Computed values

formula  space group  theory  density [g/cm³]  mean distance to the nearest neighbour [Å]  lattice constant a [Å]  lattice constant c [Å]  mean distance from the Sc site to its 4 nearest neighbours [Å]
Ga5ScN6  No. 146  r²SCAN  5.548  1.961  5.632  15.61  2.080